Simulation summary

r²SCAN ΔSCF on r²SCAN+rVV10 geometries predicts that a Cl atom (bonded to W) of intact adsorbed WCl6 on hydroxyl-covered monoclinic HfO$_{2}$($\bar{1}$11) with OH densities of 2.3 nm⁻² (terminal) and 2.3 nm⁻² (bridging) (adsorbate coverage of 0.76 per nm²) (remark: not checked against measurements; at best metastable, as a reacted form is lower; a bond of the surface opens) has an initial-state contribution to the chlorine 2p3/2 chemical shift from chlorine bonded to tungsten in WCl$_{6}$ vapour of -1.12 eV.

r²SCAN ΔSCF on r²SCAN+rVV10 geometries gives a Cl atom (in ClF, which has no bond to the surface; bonded to F; accepting 2 H bonds from N) of reacted ClF3 (split into ClF2 (on Ti) and F (on Ti)) on TiN(111), with a full layer of NH in the places of the next N (coverage 1.08 per nm²) (remark: not checked against measurements; an idealized termination; other products may be lower) a chlorine 2p3/2 chemical shift (initial-state part, relative to chlorine bonded to 3 F in ClF$_{3}$ vapour, after adding the work function of the surface without adsorbates) of -6.47 eV.

r²SCAN ΔSCF on r²SCAN+rVV10 geometries predicts that a Cl atom (bonded to Ge) of intact adsorbed GeCl4 on clean NiSi(010) slab (Miller indices referred to the Pnma cell with b shortest) (adsorbate coverage of 0.89 per nm²) (remark: not checked against measurements; the thin slab distorts; the surface is metastable, as it has a lower form; partly dissociated, with a bond stretched by over 18%; at best metastable, as a reacted form is lower) has a Cl 2p3/2 BE shift, initial-state part (adsorbate-free surface WF added, reference: Cl bonded to Ge in gas-phase GeCl$_{4}$) of -0.77 eV.

r²SCAN ΔSCF on r²SCAN+rVV10 geometries predicts that a Cl atom (in Cl2MoO2; bonded to Mo; one of 2 alike) of reacted MoO2Cl2 (inserted into a surface Ge-Ge bond) on (2×1)-reconstructed Ge(100) surface with each dimer atom capped by one H (adsorbate coverage of 0.78 per nm²) (remark: not checked against measurements; other products may be lower) has an initial-state contribution to the chlorine 2p3/2 chemical shift from chlorine bonded to molybdenum in MoO$_{2}$Cl$_{2}$ vapour of -1.64 eV.